First-principles data

According to PBEsol on r²SCAN+rVV10 geometries, a free-standing brookite TiO2(100) slab with 6 cation layers (planes indexed using lattice constants 9.2, 5.4, 5.1 Å, after adsorption of 1 H2O on each face of the 28 Å² cell) (remark: not checked against measurements; these methods wrongly put other TiO2 phases below rutile) has a formation energy from bulk rutile (P42/mnm) and free H2O molecules at 0 K of 34.7 meV per cation and an E_rel of the parent bulk (ref. bulk rutile, P42/mnm) of -41.9 meV per cation.